monoclinic Ba2Cu3AgO4 (space group C2/m), ε = +2% along [010], all other strain components zero | r2SCAN+rVV10 | energy relative to the unstrained cell 2.260 meV/atom | uniaxial stress, positive in tension 2.124 GPa
Ni2GeO4 (space group Fd-3m), -2% biaxial strain in the (001) plane | mTASK | net magnetic moment 0.57 μB per atom